Simulation summary

crystal	case	theory	remark	result
pristine Cu(111)	bis(ethylcyclopentadienyl)ruthenium adsorbed on a full inhibitor layer of thiophene (bound by thiophene → C4H3S* + ½ H2; 4.7 per nm²), in-plane cell area 1.48 nm²	transition-state theory on rev-vdW-DF2//r2SCAN+rVV10	not checked against measurements; with estimated vibrations	Arrhenius Ea for molecular desorption at 250 °C 0.55 eV; log10[k_des,mol (s⁻¹)] at 150 °C 11.7; log10[k_des,mol (s⁻¹)] at 250 °C 13.0
pristine Ru(0001)	tricarbonyl(trimethylenemethane)ruthenium adsorbed on a full inhibitor layer of FC6H4NH2 (bound by FC6H4NH2 → C6H5NF* + ½ H2; 2.5 per nm²), in-plane cell area 1.57 nm²	transition-state theory on optB88-vdW//r2SCAN+rVV10	not checked against measurements; with estimated vibrations	Arrhenius Ea for molecular desorption at 250 °C 0.68 eV; log10[k_des,mol (s⁻¹)] at 150 °C 9.4; log10[k_des,mol (s⁻¹)] at 250 °C 11.0; log10[k_des,mol (s⁻¹)] at 350 °C 12.0
a-SiO2 (4.1 OH/nm²)	HfCl4 adsorbed on a full inhibitor layer of (tert-butyl)(dimethylamino)dimethylsilane (bound by SiMe2(tBu)(NMe2) + H* → SiC6H15* + C2H7N; 2.1 per nm²), less one molecule per cell,, in-plane cell area 1.45 nm²	transition-state theory on HSE06-D3(BJ)//r2SCAN+rVV10	not checked against measurements; one patch of a glass that a learned potential made; the slab has a lower form; with estimated vibrations	Arrhenius Ea for molecular desorption at 250 °C 1.25 eV; log10[k_des,mol (s⁻¹)] at 150 °C 3.1; log10[k_des,mol (s⁻¹)] at 250 °C 6.0; log10[k_des,mol (s⁻¹)] at 350 °C 7.9
a-HfO2 (6.7 OH/nm²)	H2O adsorbed on a full inhibitor layer of aniline (bound by aniline + OH* → C6H6N* + H2O; 4.2 per nm²), in-plane cell area 1.19 nm²	transition-state theory on optB88-vdW//r2SCAN+rVV10	r2SCAN+rVV10 missed its lab check on layers' densities and losses; one patch of a glass that a learned potential made	Arrhenius Ea for molecular desorption at 250 °C 0.84 eV; log10[k_des,mol (s⁻¹)] at 150 °C 6.2; log10[k_des,mol (s⁻¹)] at 250 °C 8.1; log10[k_des,mol (s⁻¹)] at 350 °C 9.4; log10[k_des,mol (s⁻¹)] at 450 °C 10.3
TiN(111) capped by 1 ML O in the next-layer N positions, with one in three O bearing H	methoxo(methyl)bis(methylcyclopentadienyl)hafnium adsorbed, in-plane cell area 1.62 nm²	transition-state theory on rev-vdW-DF2//r2SCAN+rVV10	not checked against measurements	Arrhenius Ea for molecular desorption at 250 °C 1.03 eV; log10[k_des,mol (s⁻¹)] at 150 °C 7.7; log10[k_des,mol (s⁻¹)] at 250 °C 10.0; log10[k_des,mol (s⁻¹)] at 350 °C 11.6; log10[k_des,mol (s⁻¹)] at 450 °C 12.7
bare W(110)	bis(acetylacetonato)dioxomolybdenum adsorbed on a full inhibitor layer of (dimethylamino)trimethylsilane (bound by SiMe3(NMe2) → SiC5H14N* + ½ H2; 2.0 per nm²), 1.48 nm² cell	transition-state theory on r2SCAN+rVV10	not checked against measurements; the inhibitors move aside, over an unknown barrier; with estimated vibrations	Arrhenius Ea for molecular desorption at 250 °C 2.81 eV; log10 A (s⁻¹), molecular desorption, 250 °C 22.9; log10[k_des,mol (s⁻¹)] at 150 °C -10.6; log10[k_des,mol (s⁻¹)] at 250 °C -4.2; log10[k_des,mol (s⁻¹)] at 350 °C 0.2
model native oxide of Mo: a-MoO3, 4.1 OH nm⁻²	bis(ethylcyclopentadienyl)ruthenium adsorbed on a full inhibitor layer of bis(dimethylamino)dimethylsilane (bound by SiMe2(NMe2)2 + H* → SiC4H12N* + C2H7N; 2.0 per nm²), in-plane cell area 1.46 nm²	transition-state theory on r2SCAN+rVV10	not checked against measurements; one patch of a glass that a learned potential made; with estimated vibrations	Arrhenius Ea for molecular desorption at 250 °C 0.65 eV; log10 A (s⁻¹), molecular desorption, 250 °C 18.2; log10[k_des,mol (s⁻¹)] at 150 °C 10.5; log10[k_des,mol (s⁻¹)] at 250 °C 12.0; log10[k_des,mol (s⁻¹)] at 350 °C 13.0
TiC (100), bare	bis(ethylcyclopentadienyl)ruthenium adsorbed on a full inhibitor layer of butanethiol (bound by BuSH → C4H9S* + H*; 2.5 per nm²), in-plane cell area 1.21 nm²	transition-state theory on r2SCAN+rVV10	not checked against measurements; with estimated vibrations	Arrhenius Ea for molecular desorption at 250 °C 0.92 eV; log10 A (s⁻¹), molecular desorption, 250 °C 18.2; log10[k_des,mol (s⁻¹)] at 150 °C 7.3; log10[k_des,mol (s⁻¹)] at 250 °C 9.4; log10[k_des,mol (s⁻¹)] at 350 °C 10.8